Formula; Space group; Theory; Result
Ag2In2Ga; #12; r²SCAN; "ε2^inter(0.5 eV) 79; ε2^inter(0.75 eV) 71; ε2^inter(1 eV) 56; ε2^inter(1.25 eV) 48; ε2^inter(1.5 eV) 34; ε2^inter(2 eV) 20"
Cu5Ga3; #63; r²SCAN; "ε2^inter(0.5 eV) 71; ε2^inter(0.75 eV) 42; ε2^inter(1 eV) 27; ε2^inter(1.25 eV) 27; ε2^inter(1.5 eV) 29; ε2^inter(2 eV) 23"
La2Ga2Te; #166; r2SCAN+rVV10; "ε2^inter(0.5 eV) 18; ε2^inter(0.75 eV) 16; ε2^inter(1 eV) 11; ε2^inter(1.25 eV) 16; ε2^inter(1.5 eV) 16; ε2^inter(2 eV) 22"
Ta3VRu2; #65; r²SCAN; "ε2^inter(3 eV) 21; ε2^inter(5 eV) 15"
Hf3Pd2PtAl3; P-6; r²SCAN; "ε2^inter(3 eV) 14; ε2^inter(5 eV) 11"
BaAu5; #191; r²SCAN; "ε2^inter(3 eV) 7.2; ε2^inter(5 eV) 5.9"
Ta2InB; #194; r²SCAN; "ε2^inter(3 eV) 16; ε2^inter(5 eV) 12"
KRh2SbP; #107; r²SCAN; "ε2^inter(0.5 eV) 6.9; ε2^inter(0.75 eV) 9.1; ε2^inter(1 eV) 8.4; ε2^inter(1.25 eV) 8.4; ε2^inter(1.5 eV) 6.8; ε2^inter(2 eV) 8.1"
BaZn6Ga12; R-3m; r²SCAN; "ε2^inter(0.5 eV) 201; ε2^inter(0.75 eV) 140; ε2^inter(1 eV) 86; ε2^inter(1.25 eV) 68; ε2^inter(1.5 eV) 49; ε2^inter(2 eV) 24"
Sr2Pt4Ge3Si; #115; r²SCAN; "ε2^inter(0.5 eV) 43; ε2^inter(0.75 eV) 44; ε2^inter(1 eV) 41; ε2^inter(1.25 eV) 26; ε2^inter(1.5 eV) 24; ε2^inter(2 eV) 12"
Ti3Ir4Zn; #51; r²SCAN; "ε2^inter(3 eV) 25; ε2^inter(5 eV) 13"
Y3Ag2Ga; #123; r²SCAN; "ε2^inter(3 eV) 9.9; ε2^inter(5 eV) 4.8"